Relaxed structures from a DFT study of these cases:
- a Si dangling bond (backed by two Si and one O) with added SH near the interface of HfSiO4 on Si(001)
- a Si dangling bond (backed by two Si and one O) near the interface of HfSiO4 on Si(001)

They can include metastable forms and reference structures, such as a clean host or a free molecule. Learned potentials proposed many of the starting structures, and made any amorphous part.

A periodic cell (H4Hf19O88SSi123), relaxed in r2SCAN:
235
Lattice="10.8885 0 0 0 10.8885 0 -1.2979 0.0441 32.6726" pbc="T T T"
O 9.289 1.441 0.132
O 1.29 3.916 0.111
O 3.612 6.846 0.061
Si 4.831 5.792 0.432
Si 5.671 10.22 0.445
Si 0.303 5.2 0.47
Si 8.134 2.5 0.631
Si 7.487 8.649 0.62
Si 10.409 0.376 0.681
Si 2.551 7.941 0.707
Si 2.347 2.969 0.949
Si 9.363 4.175 1.74
Si 6.505 1.238 1.764
Si 6.485 6.876 1.784
Si 3.869 9.528 1.852
Si 9.237 9.596 1.88
Si 3.884 4.272 2.038
Si 1.072 1.42 2.09
Si 1.131 6.74 2.067
Si 7.923 5.495 3.09
Si 5.235 2.71 3.169
Si 10.59 8.191 3.225
Si 2.513 10.891 3.249
Si 7.899 0.051 3.281
Si 10.608 2.865 3.318
Si 5.158 8.159 3.28
Si 2.522 5.522 3.469
Si 6.602 4.102 4.518
Si 3.843 1.408 4.589
Si 9.255 1.441 4.624
Si 9.218 6.835 4.567
Si 1.114 9.539 4.583
Si 6.536 9.552 4.615
Si 1.107 4.13 4.711
Si 3.866 6.889 4.754
Si 10.646 0.048 5.932
Si 5.18 0.041 5.965
Si 2.473 2.728 5.994
Si 7.912 2.788 5.976
Si 5.251 5.448 5.96
Si 10.595 5.512 5.978
Si 2.453 8.241 6.027
Si 7.888 8.185 5.968
Si 6.545 1.41 7.312
Si 3.85 4.112 7.311
Si 1.078 6.857 7.335
Si 9.276 9.567 7.287
Si 1.103 1.375 7.351
Si 9.266 4.136 7.355
Si 6.56 6.82 7.361
Si 3.821 9.598 7.37
Si 7.907 0.03 8.648
Si 2.466 5.482 8.649
Si 2.458 0.044 8.739
Si -0.26 2.756 8.697
Si 5.196 2.763 8.679
Si 7.914 5.476 8.737
Si -0.271 8.221 8.679
Si 5.177 8.196 8.703
Si 9.236 1.385 10.034
Si 1.129 4.129 10.032
Si 6.566 9.565 10.043
Si 3.849 1.423 10.051
Si 6.53 4.108 10.077
Si 3.792 6.832 10.051
Si 9.276 6.869 10.06
Si 1.084 9.544 10.069
Si -0.301 0.019 11.386
Si 5.205 0.049 11.393
Si 7.867 2.713 11.426
Si 2.513 2.798 11.398
Si -0.233 5.502 11.38
Si 5.156 5.484 11.415
Si 2.438 8.179 11.439
Si 7.905 8.205 11.432
Si 1.12 1.393 12.635
Si 9.264 4.128 12.667
Si 3.847 9.57 12.725
Si 3.845 4.137 12.839
Si 1.085 6.818 12.834
Si 6.509 6.845 12.771
Si 9.248 9.572 12.81
Si 6.505 1.368 12.855
Si -0.215 2.767 13.932
Si 2.453 0.053 14.008
Si 7.866 5.411 14.045
Si 5.18 8.256 14.147
Si 5.165 2.755 14.248
Si 2.48 5.486 14.213
Si -0.308 8.185 14.174
Si 7.863 10.876 14.219
Si 9.333 1.461 15.298
Si 1.064 4.045 15.424
Si 9.097 6.832 15.436
Si 1.163 9.578 15.408
Si 3.675 1.389 15.512
Si 6.614 4.085 15.578
Si 3.866 6.881 15.556
Si 6.531 9.507 15.69
Si -0.118 0.207 16.615
Si -0.493 5.308 16.586
Si 5.633 5.884 16.717
Si 8.365 2.976 16.795
Si 2.742 8.533 16.827
Si 4.901 10.794 16.827
Si 2.021 2.456 16.895
Si 7.327 7.554 16.885
O 9.369 4.209 17.257
O 0.907 1.285 17.391
O 3.855 9.643 17.529
H 9.987 10.341 17.623
O 0.329 6.19 17.671
O 5.353 0.826 18.113
O 8.198 2.043 18.093
H 5.265 5.531 18.11
O 2.07 8.216 18.287
O 2.38 2.997 18.377
O 7.621 7.545 18.499
Hf 0.566 7.177 19.311
O 3.131 0.644 19.611
Si 4.763 1.002 19.603
O -0.336 0.456 19.833
O 9.891 8.568 19.767
Hf 3.178 9.418 19.893
Hf 8.814 1.723 19.953
Hf 1.494 2.095 19.968
O 9.795 5.889 19.997
O -0.137 3.261 20.136
O 4.136 7.734 20.097
O 5.069 2.449 20.224
O 4.304 5.047 20.235
O 7.484 0.386 20.294
O 1.921 6.257 20.327
O 1.248 9.222 20.336
O 8.3 3.641 20.435
Hf 8.225 7.291 20.362
Si -0.252 9.847 20.503
O 5.175 10.536 20.468
Si 9.692 4.39 20.707
Si 3.493 6.369 20.733
Si 4.214 3.621 20.993
O 2.676 3.166 21.089
O 7.573 8.987 21.267
Si 6.596 10.361 21.435
O 7.022 6.224 21.646
O 1.36 0.946 21.883
O 9.309 1.66 22.101
O 3.141 9.757 22.052
O -0.654 9.905 22.063
O 9.931 4.728 22.283
O 3.598 6.558 22.315
O 9.272 7.359 22.343
O 4.88 3.885 22.482
O 6.887 0.567 22.645
O 5.707 9.24 22.601
Si 2.637 0.291 22.713
O 3.813 1.343 22.905
Si 7.994 1.665 23.116
Si 9.635 6.029 23.213
Hf 7.316 7.999 23.187
Hf -0.21 0.393 23.31
Hf 6.53 5.038 23.314
Hf 4.1 8.185 23.318
O 7.315 3.11 23.355
O 5.711 6.96 23.893
O 8.225 5.896 24.047
O 2.037 7.993 23.994
O 1.826 10.902 24.105
Hf 4.553 2.682 24.169
O 0.019 6.167 24.175
O 8.876 0.984 24.344
O 7.803 9.133 24.655
Si 1.326 6.805 24.856
O -0.263 10.003 24.938
O 5.676 1.325 24.986
O 5.6 4.383 25.151
O 2.439 5.659 25.169
O 3.927 9.176 25.165
O 2.994 3.102 25.302
Hf 1.705 9.416 25.719
Hf 8.835 10.303 25.789
Si 2.518 4.387 26.17
O 0.956 7.649 26.19
Si 5.887 1.098 26.548
Si 4.491 9.268 26.686
O 7.409 0.647 26.899
O 9.789 1.153 26.93
O 1.051 4.276 26.879
O 5.014 10.741 27.021
O 5.614 8.168 27.073
Hf 5.692 4.422 27.188
O 5.63 2.492 27.292
O 1.1 10.532 27.253
O 3.576 4.609 27.41
O 8.938 9.143 27.394
O 3.126 9.12 27.529
O 7.606 4.729 27.709
Si 0.149 0.742 27.815
O 1.114 1.977 28.316
O 5.147 6.134 28.64
Si 5.745 7.647 28.629
Hf 8.349 1.089 28.66
Hf 0.581 4.069 28.719
O 9.543 3.202 28.84
Si 8.42 8.869 28.89
O 3.606 0.844 29.03
Si 8.63 4.599 28.955
O -0.936 5.606 29.028
O 7.331 7.662 29.003
O -0.67 0.323 29.187
Si 2.328 1.661 29.473
O 7.796 10.249 29.452
O 5.238 3.799 29.553
O 1.599 5.68 29.614
O 4.846 8.557 29.592
O 2.386 3.291 29.748
Hf 3.658 5.022 29.684
Hf 3.28 9.777 29.668
O 7.157 2.068 29.803
O -1.137 8.475 29.809
O 1.571 8.672 29.918
O 1.592 0.469 30.346
O 7.716 4.554 30.303
Si 6.542 3.405 30.432
Hf 0.174 6.973 30.366
Hf 0.124 10.019 30.672
O 3.928 5.338 31.591
O 3.836 10.226 31.578
O -0.911 6.038 31.72
H 6.623 8.276 31.93
O 6.142 3.214 31.978
O 0.368 8.408 32.056
O -0.943 10.842 32.055
H 2.107 0.821 32.513
S 2.605 2.06 32.492

A periodic cell (H4Hf19O88SSi123), relaxed in r2SCAN:
235
Lattice="10.8885 0 0 0 10.8885 0 -1.2979 0.0441 32.6726" pbc="T T T"
O 9.263 1.436 0.142
O 1.318 3.915 0.087
O 3.613 6.848 0.074
Si 4.832 5.799 0.437
Si 5.636 10.229 0.447
Si 0.311 5.185 0.46
Si 8.118 2.5 0.643
Si 7.465 8.662 0.618
Si 10.373 0.359 0.688
Si 2.543 7.934 0.715
Si 2.389 2.952 0.885
Si 9.369 4.169 1.732
Si 6.501 1.226 1.78
Si 6.487 6.879 1.784
Si 3.854 9.527 1.857
Si 9.217 9.582 1.893
Si 1.093 1.409 2.032
Si 3.887 4.254 2.037
Si 1.126 6.723 2.067
Si 7.926 5.491 3.084
Si 5.232 2.698 3.18
Si 10.585 8.179 3.225
Si 2.502 10.89 3.242
Si 7.891 0.039 3.295
Si 10.628 2.848 3.287
Si 5.15 8.154 3.277
Si 2.516 5.5 3.468
Si 6.606 4.098 4.515
Si 3.833 1.398 4.591
Si 9.267 1.434 4.61
Si 9.214 6.827 4.57
Si 1.109 9.533 4.578
Si 6.524 9.541 4.622
Si 1.1 4.112 4.708
Si 3.863 6.875 4.747
Si 10.642 0.038 5.93
Si 5.171 0.033 5.969
Si 2.467 2.719 5.998
Si 7.919 2.78 5.966
Si 5.25 5.439 5.958
Si 10.591 5.5 5.975
Si 2.45 8.23 6.019
Si 7.883 8.176 5.97
Si 6.546 1.403 7.305
Si 3.847 4.105 7.31
Si 1.075 6.848 7.33
Si 9.271 9.56 7.287
Si 1.098 1.365 7.352
Si 9.262 4.127 7.355
Si 6.555 6.811 7.363
Si 3.814 9.586 7.37
Si 7.903 0.023 8.647
Si 2.463 5.475 8.648
Si 2.452 0.034 8.74
Si -0.264 2.748 8.699
Si 5.195 2.755 8.675
Si 7.91 5.468 8.738
Si -0.275 8.212 8.677
Si 5.172 8.188 8.704
Si 3.846 1.415 10.048
Si 9.231 1.378 10.035
Si 1.125 4.122 10.031
Si 6.561 9.558 10.043
Si 6.525 4.101 10.078
Si 3.787 6.825 10.052
Si 9.272 6.862 10.059
Si 1.078 9.536 10.069
Si 5.2 0.043 11.394
Si 7.862 2.706 11.428
Si 2.51 2.792 11.396
Si -0.237 5.495 11.38
Si 5.151 5.477 11.417
Si 2.433 8.172 11.44
Si 7.901 8.198 11.432
Si -0.306 10.9 11.387
Si 1.115 1.387 12.635
Si 9.259 4.122 12.668
Si 3.842 9.564 12.726
Si 3.84 4.131 12.84
Si 1.08 6.812 12.835
Si 6.504 6.839 12.773
Si 9.242 9.565 12.812
Si 6.5 1.361 12.857
Si -0.221 2.761 13.934
Si 2.449 0.048 14.01
Si 7.862 5.406 14.047
Si 5.174 8.251 14.15
Si 5.159 2.75 14.25
Si 2.475 5.481 14.216
Si -0.314 8.179 14.175
Si 7.857 10.87 14.221
Si 9.326 1.456 15.301
Si 1.058 4.042 15.426
Si 9.092 6.828 15.44
Si 1.158 9.573 15.408
Si 3.669 1.386 15.515
Si 6.609 4.081 15.58
Si 3.86 6.877 15.56
Si 6.524 9.502 15.693
Si -0.124 0.2 16.616
Si -0.499 5.305 16.591
Si 5.628 5.879 16.72
Si 8.36 2.972 16.798
Si 2.734 8.53 16.831
Si 4.894 10.791 16.831
Si 2.013 2.452 16.898
Si 7.32 7.551 16.889
O 9.364 4.205 17.259
O 0.901 1.279 17.391
O 3.847 9.641 17.532
H 9.983 10.335 17.626
O 0.321 6.186 17.678
O 5.344 0.823 18.117
O 8.191 2.041 18.098
H 5.26 5.524 18.113
O 2.058 8.217 18.29
O 2.368 2.996 18.379
O 7.614 7.545 18.503
Hf 0.556 7.179 19.316
O 3.121 0.646 19.614
Si 4.754 1.003 19.607
O -0.348 0.458 19.838
O 9.881 8.571 19.774
Hf 3.168 9.421 19.901
Hf 8.804 1.726 19.961
Hf 1.484 2.097 19.975
O 9.784 5.892 20.003
O -0.146 3.264 20.143
O 4.128 7.737 20.096
O 5.058 2.453 20.225
O 4.293 5.051 20.241
O 7.471 0.392 20.302
O 1.911 6.264 20.335
O 1.237 9.225 20.34
O 8.29 3.645 20.441
Hf 8.214 7.295 20.369
Si -0.263 9.85 20.51
O 5.164 10.54 20.476
Si 9.682 4.393 20.714
Si 3.484 6.375 20.738
Si 4.204 3.624 20.997
O 2.666 3.169 21.092
O 7.562 8.992 21.273
Si 6.585 10.365 21.443
O 7.009 6.229 21.652
O 1.35 0.948 21.887
O 9.297 1.665 22.109
O 3.13 9.757 22.058
O -0.663 9.909 22.071
O 9.921 4.732 22.29
O 3.593 6.568 22.32
O 9.26 7.362 22.348
O 4.871 3.887 22.485
O 5.697 9.245 22.609
Si 2.627 0.294 22.718
O 6.878 0.57 22.655
O 3.805 1.343 22.907
Si 7.983 1.669 23.125
Si 9.624 6.034 23.219
Hf 7.307 8.005 23.196
Hf -0.22 0.398 23.319
Hf 6.516 5.044 23.319
Hf 4.092 8.192 23.331
O 7.297 3.111 23.365
O 5.701 6.966 23.903
O 2.035 7.994 24.012
O 8.213 5.899 24.052
O 1.813 10.906 24.109
Hf 4.551 2.677 24.172
O 0.006 6.176 24.181
O 8.867 0.993 24.355
O 7.799 9.142 24.658
Si 1.311 6.811 24.871
O 5.657 1.314 25.003
O -0.274 10.013 24.95
O 5.588 4.385 25.155
O 2.414 5.656 25.187
O 3.92 9.204 25.169
O 2.989 3.101 25.299
Hf 1.693 9.425 25.731
Hf 8.825 10.312 25.801
Si 2.502 4.375 26.176
O 0.935 7.66 26.199
Si 5.868 1.099 26.567
Si 4.473 9.281 26.696
O 7.392 0.65 26.911
O 1.036 4.24 26.883
O 9.779 1.157 26.956
O 5.601 8.182 27.07
O 4.986 10.754 27.06
Hf 5.677 4.425 27.189
O 5.611 2.496 27.304
O 1.104 10.561 27.256
O 3.559 4.605 27.414
O 8.921 9.143 27.399
O 3.105 9.116 27.528
O 7.59 4.721 27.72
Si 0.138 0.743 27.847
O 1.08 1.97 28.405
O 5.136 6.131 28.621
Si 5.728 7.646 28.621
Hf 8.332 1.081 28.676
Hf 0.564 4.061 28.727
O 9.522 3.195 28.861
Si 8.398 8.864 28.893
Si 8.61 4.592 28.967
O -0.957 5.599 29.03
O 7.31 7.656 29
O 3.557 0.843 29.101
O -0.695 0.291 29.199
O 7.764 10.241 29.454
Si 2.295 1.668 29.584
O 5.211 3.803 29.568
O 1.583 5.69 29.6
O 4.816 8.54 29.587
Hf 3.637 5.037 29.674
Hf 3.252 9.764 29.682
O 7.131 2.063 29.814
O 2.369 3.319 29.76
O -1.167 8.461 29.815
O 1.54 8.662 29.914
O 7.693 4.549 30.316
O 1.538 0.462 30.428
Si 6.518 3.402 30.44
Hf 0.152 6.97 30.357
Hf 0.095 10.004 30.699
O 3.916 5.337 31.594
O 3.824 10.177 31.579
O -0.924 6.028 31.716
H 6.608 8.291 31.93
O 6.108 3.204 31.988
O -1.029 10.795 32.048
O 0.355 8.391 32.066
S 2.65 2.041 32.37
H 3.518 3.067 32.46

A periodic cell (H4Hf19O88SSi123), relaxed in HSE06:
235
Lattice="10.8885 0 0 0 10.8885 0 -1.2979 0.0441 32.6726" pbc="T T T"
O 1.309 3.91 0.125
O 3.619 6.851 0.105
O 9.271 1.435 0.171
Si 0.313 5.187 0.483
Si 4.833 5.8 0.454
Si 5.63 10.236 0.469
Si 10.376 0.357 0.713
Si 8.127 2.501 0.656
Si 2.545 7.935 0.732
Si 7.456 8.672 0.652
Si 2.381 2.952 0.92
Si 6.501 1.232 1.791
Si 9.37 4.172 1.75
Si 6.484 6.881 1.805
Si 3.853 9.528 1.877
Si 9.213 9.588 1.918
Si 1.088 1.409 2.063
Si 3.886 4.258 2.055
Si 1.126 6.728 2.085
Si 7.926 5.495 3.098
Si 5.233 2.7 3.191
Si 10.583 8.182 3.241
Si 7.886 0.047 3.31
Si 10.624 2.853 3.307
Si 5.149 8.157 3.293
Si 2.503 10.89 3.261
Si 2.517 5.506 3.484
Si 6.606 4.1 4.524
Si 3.835 1.401 4.602
Si 9.264 1.439 4.625
Si 9.213 6.829 4.582
Si 1.108 9.534 4.591
Si 6.523 9.545 4.633
Si 1.101 4.117 4.72
Si 3.863 6.88 4.761
Si 10.642 0.042 5.936
Si 5.172 0.036 5.977
Si 2.469 2.722 6.005
Si 7.917 2.786 5.976
Si 5.251 5.442 5.964
Si 10.592 5.503 5.983
Si 2.449 8.234 6.03
Si 7.883 8.18 5.977
Si 6.546 1.407 7.31
Si 3.849 4.108 7.313
Si 1.076 6.851 7.336
Si 9.273 9.563 7.29
Si 1.098 1.368 7.355
Si 9.263 4.131 7.36
Si 6.556 6.814 7.366
Si 3.814 9.591 7.375
Si 7.905 0.027 8.647
Si 2.465 5.478 8.647
Si 2.452 0.038 8.741
Si -0.263 2.751 8.698
Si 5.196 2.759 8.676
Si 7.911 5.471 8.739
Si -0.274 8.216 8.677
Si 5.173 8.191 8.703
Si 3.846 1.419 10.044
Si 9.233 1.381 10.031
Si 1.128 4.124 10.026
Si 3.788 6.829 10.048
Si 6.563 9.561 10.038
Si 6.527 4.104 10.075
Si 9.274 6.865 10.056
Si 1.08 9.539 10.068
Si -0.305 0.016 11.381
Si 5.203 0.047 11.383
Si 7.864 2.708 11.421
Si 2.512 2.796 11.391
Si -0.233 5.497 11.369
Si 5.154 5.481 11.409
Si 2.435 8.175 11.433
Si 7.903 8.202 11.424
Si 1.118 1.391 12.626
Si 9.262 4.127 12.655
Si 3.847 9.569 12.713
Si 6.5 1.363 12.845
Si 3.845 4.135 12.83
Si 1.083 6.812 12.821
Si 6.507 6.843 12.761
Si 9.243 9.569 12.801
Si -0.22 2.766 13.919
Si 2.457 0.053 13.993
Si 7.865 5.41 14.03
Si 5.179 8.255 14.134
Si 5.165 2.755 14.235
Si 2.48 5.485 14.201
Si -0.311 8.179 14.153
Si 7.854 10.87 14.206
Si 9.322 1.458 15.279
Si 1.063 4.046 15.408
Si 9.094 6.832 15.418
Si 1.164 9.57 15.378
Si 3.676 1.392 15.498
Si 3.867 6.885 15.538
Si 6.618 4.084 15.561
Si 6.525 9.502 15.679
Si -0.122 0.197 16.574
Si -0.495 5.31 16.567
Si 5.637 5.885 16.693
Si 8.365 2.974 16.782
Si 2.741 8.538 16.811
Si 4.896 10.796 16.818
Si 2.011 2.448 16.873
Si 7.33 7.553 16.874
O 9.368 4.208 17.223
O 0.907 1.27 17.332
O 3.845 9.65 17.511
H 9.997 10.337 17.596
O 0.311 6.191 17.662
O 5.345 0.819 18.109
O 8.206 2.061 18.092
H 5.258 5.525 18.08
O 2.067 8.221 18.267
O 2.35 2.98 18.36
O 7.633 7.544 18.485
Hf 0.573 7.181 19.294
O 3.138 0.655 19.614
Si 4.768 1.009 19.601
O -0.344 0.46 19.826
O 9.9 8.571 19.765
Hf 3.182 9.43 19.889
Hf 8.812 1.734 19.954
Hf 1.506 2.113 19.982
O 9.801 5.897 20.002
O -0.132 3.267 20.149
O 4.137 7.746 20.071
O 5.069 2.461 20.213
O 4.317 5.064 20.241
O 7.476 0.407 20.303
O 1.933 6.272 20.309
O 1.252 9.233 20.316
O 8.313 3.653 20.44
Hf 8.23 7.302 20.355
Si -0.246 9.855 20.495
O 5.176 10.549 20.472
Si 9.701 4.401 20.713
Si 3.5 6.389 20.722
Si 4.228 3.636 20.991
O 2.691 3.186 21.084
O 7.57 8.996 21.261
Si 6.598 10.371 21.438
O 7.036 6.24 21.653
O 1.363 0.958 21.882
O 9.304 1.662 22.107
O 3.142 9.768 22.052
O -0.637 9.913 22.054
O 9.939 4.743 22.286
O 3.602 6.601 22.299
O 9.271 7.37 22.339
O 4.891 3.89 22.48
O 5.713 9.251 22.603
Si 2.634 0.3 22.713
O 6.894 0.568 22.655
O 3.802 1.354 22.919
Si 7.995 1.669 23.124
Si 9.639 6.045 23.21
Hf 7.322 8.01 23.183
Hf -0.213 0.398 23.31
Hf 6.54 5.047 23.316
Hf 4.108 8.203 23.334
O 7.312 3.109 23.362
O 5.717 6.969 23.886
O 8.231 5.906 24.044
O 2.058 7.993 24.025
O 1.813 10.905 24.095
Hf 4.555 2.69 24.175
O 0.021 6.19 24.169
O 8.881 0.994 24.35
O 7.827 9.132 24.656
Si 1.317 6.817 24.875
O -0.268 10.027 24.946
O 5.654 1.329 25.011
O 5.606 4.39 25.152
O 2.41 5.662 25.206
O 3.922 9.213 25.18
O 2.999 3.119 25.303
Hf 1.694 9.434 25.727
Hf 8.83 10.312 25.801
Si 2.509 4.381 26.189
O 0.93 7.673 26.191
Si 5.874 1.108 26.569
Si 4.467 9.297 26.707
O 7.394 0.648 26.911
O 1.052 4.235 26.902
O 9.775 1.157 26.973
O 5.585 8.192 27.084
O 4.99 10.767 27.062
Hf 5.688 4.433 27.192
O 1.103 10.58 27.241
O 5.631 2.506 27.305
O 3.572 4.606 27.422
O 8.923 9.155 27.41
O 3.099 9.139 27.536
O 7.598 4.729 27.73
Si 0.139 0.745 27.856
O 1.077 1.97 28.422
O 5.135 6.136 28.63
Si 5.719 7.654 28.631
Hf 8.336 1.081 28.679
Hf 0.567 4.062 28.741
O 9.527 3.199 28.864
Si 8.4 8.871 28.901
Si 8.616 4.59 28.974
O -0.95 5.593 29.047
O 7.301 7.675 29.003
O 3.549 0.841 29.123
O -0.689 0.289 29.206
O 7.775 10.246 29.466
Si 2.288 1.665 29.598
O 5.225 3.813 29.584
O 1.584 5.686 29.618
O 4.805 8.539 29.597
Hf 3.644 5.031 29.693
Hf 3.25 9.768 29.707
O 7.142 2.07 29.816
O 2.369 3.313 29.776
O -1.169 8.459 29.828
O 1.533 8.673 29.929
O 7.704 4.549 30.321
O 1.535 0.466 30.446
Si 6.532 3.403 30.449
Hf 0.152 6.969 30.374
Hf 0.088 10.005 30.716
O 3.91 5.338 31.612
O 3.826 10.181 31.601
O -0.909 6.024 31.739
O 6.131 3.202 31.996
H 6.602 8.302 31.966
O 0.365 8.388 32.078
O -1.022 10.79 32.08
S 2.635 2.043 32.407
H 3.5 3.066 32.511
